- InGaSb2 (P3m1), (11-20) surface, 6.7 Å film: PBEsol surface energy 0.44 J/m2
- ScAlO3(11-20) slab (R3c, no. 161), thickness t = 10.2 Å: PBE surface energy 1.43 J/m2
- LiCa2Mg(110) slab (Fm-3m, no. 225), thickness t = 8.4 Å: PET-OMat-S (machine-learned potential) surface energy 0.43 J/m2
- Li2AgCl3(010) slab (Immm, no. 71), thickness t = 7.9 Å: PET-OMat-S (machine-learned potential) surface energy 0.12 J/m2
- Mg2SnSiN4 (I-4), (100) surface, 9.5 Å film: LDA (remark: doubtful: it includes the strain energy of another functional's geometry) surface energy 3.14 J/m2
- PtPdSi2(010) slab (Pmc21, no. 26), thickness t = 12.2 Å: PET-OMAD-S (machine-learned potential) surface energy 2.12 J/m2
- MgCdSSe (P3m1), (11-20) surface, 6.3 Å film: SevenNet-0 (machine-learned potential) surface energy 0.39 J/m2
- AlBNP (Cm), (010) surface, 7.7 Å film: PBE (remark: doubtful: it includes the strain energy of another functional's geometry) surface energy 0.56 J/m2
- KSnAs (P63mc), (10-10) surface, 10.7 Å film: r2SCAN surface energy 0.64 J/m2
- NiAl(001) slab (P213, no. 198), thickness t = 6.9 Å: MACE-MPA-0 (machine-learned potential) surface energy 1.78 J/m2
- rock-salt CdS (Fm-3m), (001) surface, 8.1 Å film: LDA surface energy 0.50 J/m2
- Hf2RuNi (P4/mmm), (110) surface, 8.9 Å film: PBEsol surface energy 2.00 J/m2
- BaFe2PAs(100) slab (I4mm, no. 107), thickness t = 3.9 Å: RPBE (remark: doubtful: it includes the strain energy of another functional's geometry) surface energy 1.24 J/m2
- Nb (Im-3m), (110) surface, 9.4 Å film: PW91 (remark: doubtful: it includes the strain energy of another functional's geometry) surface energy 2.03 J/m2 [lab value: Nb (Im-3m): mean surface energy 2.1 J/m² (high temperature, near melting point)]
- MgZnO2(110) slab (P4/mmm, no. 123), thickness t = 8.5 Å: r2SCAN surface energy 0.95 J/m2
- NaMo3S3 (P63/m), (0001) surface, 8.9 Å film: PBE surface energy 0.95 J/m2
- AuCu3-type ScIn3(111) slab, thickness t = 7.7 Å: MACE-MPA-0 (machine-learned potential) surface energy 0.62 J/m2
- In3P2As(100) slab (I-4m2, no. 119), thickness t = 4.3 Å: vdW-DF-cx (remark: doubtful: it includes the strain energy of another functional's geometry) surface energy 0.62 J/m2
- GaAl2P3 (Cc), (010) surface, 5.8 Å film: optB88-vdW (remark: doubtful: it includes the strain energy of another functional's geometry) surface energy 1.10 J/m2
- FePdSi2(001) slab (P21, no. 4), thickness t = 4.7 Å: optB86b-vdW (remark: doubtful: it includes the strain energy of another functional's geometry) surface energy 1.48 J/m2
- PbSnSSe(11-20) slab (R3m, no. 160), thickness t = 4.2 Å: PBE (remark: doubtful: it includes the strain energy of another functional's geometry) surface energy 0.12 J/m2
- NiSi2 (Fm-3m), (110) surface, 11.5 Å film: PBEsol (remark: doubtful: it includes the strain energy of another functional's geometry) surface energy 1.37 J/m2
- Ti2HfCN2(001) slab (Immm, no. 71), thickness t = 13.9 Å: PBEsol (remark: doubtful: it includes the strain energy of another functional's geometry) surface energy 2.88 J/m2
- AuGa2(111) slab (Fm-3m, no. 225), thickness t = 3.5 Å: PBEsol+D3 (remark: doubtful: it includes the strain energy of another functional's geometry) surface energy 0.96 J/m2